Simulation summary

| Compound | Case | Method | Remark | E_form per atom (vs. bulk metal) [eV] | Average binding energy per atom of the supported cluster, free-atom reference (positive = bound) [eV] |
|---|---|---|---|---|---|
| Cu2/MoS2 monolayer, freestanding, with 1 in 16 top S atoms vacant | most stable configuration found, no reaction with the surface | DFT-PBEsol | the same calculation in r2SCAN+rVV10 missed its lab check; a much lower form may have been missed | 1.17 | 2.91 |